Calculated properties

Formula	Space group	Theory	Remark	Result
monoclinic La5Al2Sn5	C2/m, monoclinic	DFT-r2SCAN	-	elastic constant (C11) 120 GPa; elastic constant (C12) 41.9 GPa; elastic constant (C13) 28.8 GPa; elastic constant (C22) 108 GPa; elastic constant (C23) 40.5 GPa; elastic constant (C33) 74.5 GPa
orthorhombic Fr3TcO4	Pmn21, orthorhombic	r²SCAN+rVV10	-	sizes of spin moments (with spin-orbit coupling, Tc) 0.89 μB
rhombohedral TiZn6	R-3m, rhombohedral	DFT-r2SCAN	-	permittivity at 633 nm (ε1) 2.9; permittivity at 633 nm (ε2) 15
triclinic CuZn2F8	P-1, triclinic	r²SCAN+rVV10	-	hole mass (at 21° from the normal to the bc plane) 2.5 m_e; hole mass (at 5° from [101]) 7.3 m_e; hole mass (at 2° from the normal to the ac plane) 45 m_e
cubic ZrCo4Au	F-43m, cubic	DFT-r2SCAN	-	magnetisation 0.89 T; spin polarisation at Fermi level -47 %
C15 YAl2	-	DFT-r2SCAN	-	electrons per atom (filled shells, Y 4d) 2.2; band centre from the Fermi level (filled shells, Y 4d) -1.81 eV; electrons per atom (filled shells, Al 3p) 2.3; band centre from the Fermi level (filled shells, Al 3p) -3.05 eV
monoclinic MnIn2SbSe6	C2/c, monoclinic	r²SCAN+rVV10	-	site moments (Mn) 4.00 μB
tetragonal AgInAlSe4	I-4, tetragonal	r²SCAN+rVV10	elastically unstable	density 5.14 g/cm³
orthorhombic In3AsO7	C2221, orthorhombic	DFT-HSE06	-	calculated band gap 2.54 eV
rhombohedral CoPd2Ag	R3m, rhombohedral	DFT-r2SCAN	-	nearest neighbours (Co–Pd) 2.61 Å; nearest neighbours (Ag–Ag) 2.75 Å
trigonal SrCuAtO6	P312, trigonal	r²SCAN shifted to the HSE06 gap	-	refractive index at 589 nm (across c) 2.37; refractive index at 589 nm (along c) 2.09
orthorhombic Sn3Br5Cl	Cmmm, orthorhombic	r²SCAN+rVV10	-	nearest neighbours (Sn–Cl) 2.82 Å; nearest neighbours (Sn–Br) 2.92 Å
Li2Sn	Cmcm	DFT-r2SCAN	-	interband ε2 (0.5 eV) 20; interband ε2 (0.75 eV) 21; interband ε2 (1 eV) 19; interband ε2 (1.25 eV) 18; interband ε2 (1.5 eV) 16; interband ε2 (2 eV) 21
Nb2Ga3	Fdd2	DFT-r2SCAN	-	formation energy -0.35 eV/atom
triclinic Na2PbP2O7	P-1, triclinic	DFT-r2SCAN	-	electron mass (at 19° from [110]) 0.73 m_e; electron mass (at 5° from [101]) 1.5 m_e; electron mass (at 23° from [1−1−1]) 2.8 m_e
TlBaO2Br	Cmcm	r²SCAN shifted to the HSE06 gap	-	onset of direct absorption at 1 per μm 4.04 eV; calculated onset above band gap 0.36 eV; onset of direct absorption at 10 per μm 4.78 eV; direct absorption at 589 nm 0.00 per μm; efficiency of an ideal solar cell 0.5 μm thick by direct absorption 0.0 %